Simulation summary

Formula  Symmetry  Functional  Result
monoclinic LuRu₃O₉  P2₁/m  DFT (r2SCAN)  gap slope with pressure 3.0 meV/GPa; calculated gap slope with log volume -0.49 eV; calculated least direct gap slope with log volume -0.81 eV; log moment slope with log volume 0.43; hydrostatic bulk modulus 163 GPa
triclinic C₁₄H₂₀N₂O₁₀  P1̄  r²SCAN+rVV10  gap slope with pressure -69.9 meV/GPa; calculated gap slope with log volume 1.00 eV; calculated least direct gap slope with log volume 0.70 eV; hydrostatic bulk modulus 14.3 GPa